First-principles data

With r²SCAN+rVV10, we obtain for a PtS2/MoTeS van der Waals heterostructure a binding energy between the layers of 16.2 meV Å⁻², a vertical distance between the layers of 3.31 angstrom and an interfacial dipole step ΔV of -0.0420 eV.
Calculations on P63/mmc SrIn2P2(0001) on R3c BaB2O4(11-20) with r²SCAN+rVV10 yield a work of separation (WoS) of 0.870 J m-2, a closest atomic contact across the interface of 2.13 angstrom and an interface dipole barrier of 2.14 eV.
Calculations on Pm-3m VIr3(100) on Cmce Bi2TeO6(010) with r²SCAN+rVV10 with HSE06 band edges (remark: this method failed a lab check: a barrier's change between two metals on one substrate) yield an n-type Schottky barrier height of 0.178 eV and a p-type Schottky barrier height of 2.79 eV.
Calculations on Cu(110) on a La2Hf2O7(110) substrate with r²SCAN+rVV10 (remark: this method failed a lab check: work of separation) yield a work of separation (WoS) of 0.909 J m-2.
With r²SCAN+rVV10 with HSE06 band edges, we obtain for a CsF(100)/SrTiO3(100) stack a ΔE_v (CsF relative to SrTiO3) of -1.85 eV and a ΔE_c (CsF relative to SrTiO3) of 2.16 eV.
Calculations on the CdTe/Cd0.875Zn0.125Te heterojunction grown on CdTe(001) with HSE06 + SOC yield a ΔE_c (Cd0.875Zn0.125Te relative to CdTe) of 0.0344 eV, a ΔE_v (CdTe relative to Cd0.875Zn0.125Te) of -0.0307 eV, a calculated band gap of CdTe of 1.27 eV and a calculated band gap of Cd0.875Zn0.125Te of 1.27 eV.
Calculations on a TiO2(112) [I41/amd]/BaWO4(001) stack, lattice match 2 with r²SCAN+rVV10 with HSE06 band edges yield a ΔE_v (TiO2 relative to BaWO4) of 0.903 eV and a ΔE_c (TiO2 relative to BaWO4) of -1.72 eV.
Calculations on P-6m2 TaN(10-10) on C2/c Y2SiO5(10-1) with r²SCAN+rVV10 with HSE06 band edges (remark: this method failed a lab check: a barrier's change between two metals on one substrate) yield an n-type Schottky barrier height of 3.32 eV and a p-type Schottky barrier height of 3.24 eV.
With r²SCAN+rVV10, we obtain for Pd2Si(10-10) on a BaB2Se6(001) substrate a closest atomic contact across the interface of 2.46 angstrom and an interface dipole barrier of 0.0556 eV.
Calculations on I4/mmm In(101) on R-3 MgPSe3(0001) with r²SCAN+rVV10 (remark: this method failed a lab check: work of separation) yield a work of separation (WoS) of 0.308 J m-2.
Calculations on hexagonal La(0001) on a tetragonal HfO2(101) substrate with r²SCAN+rVV10 yield a closest atomic contact across the interface of 2.73 angstrom and an interface dipole barrier of 0.604 eV.
Calculations on a WP2(021)/PdS2(001) stack with r²SCAN+rVV10 with HSE06 band edges (remark: this method failed a lab check: a barrier's change between two metals on one substrate) yield an n-type Schottky barrier height of 0.456 eV and a p-type Schottky barrier height of 0.449 eV.
Calculations on the CdS/Hg0.3125Mg0.6875S0.5Se0.5 heterojunction grown on InP(110) with HSE06 + SOC yield a ΔE_c (Hg0.3125Mg0.6875S0.5Se0.5 relative to CdS) of 0.171 eV, a ΔE_v (CdS relative to Hg0.3125Mg0.6875S0.5Se0.5) of -0.0738 eV, a calculated band gap of CdS of 2.09 eV and a calculated band gap of Hg0.3125Mg0.6875S0.5Se0.5 of 2.18 eV.
With r²SCAN+rVV10, we obtain for a bilayer of ZrGeTe4 (remark: this method failed a lab check: work of separation) a reversible work of separation per unit interface area of 0.356 J m-2.
With r²SCAN+rVV10 with HSE06 band edges, we obtain for an YP(100)/BeTe(100) stack (remark: this method failed a lab check: a barrier's change between two metals on one substrate) an n-type Schottky barrier height of 2.25 eV and a p-type Schottky barrier height of 0.134 eV.
With r²SCAN+rVV10, we obtain for IrAs3(100) on an AlSb(100) substrate, lattice match 2 a closest atomic contact across the interface of 2.46 angstrom and an interface dipole barrier of 0.173 eV.